At the RPBE + transition-state theory with r2SCAN vibrations level, RhSi [P213] (0.2 at.% excess Si) (remark: the same calculation in r2SCAN missed its lab check on diffusion in compounds; a lower path may exist) shows a local Arrhenius slope at 300 °C, as an activation energy, of the net-transport (not tracer) diffusivity of Rh of 2.55 eV, a log₁₀ of the Rh diffusivity for net mass transport (not the tracer diffusivity) in cm²/s at 100 °C of -36.7, a log₁₀ of the Rh diffusivity for net mass transport (not the tracer diffusivity) in cm²/s at 300 °C of -24.7 and a log₁₀ of the Rh diffusivity for net mass transport (not the tracer diffusivity) in cm²/s at 400 °C of -21.3.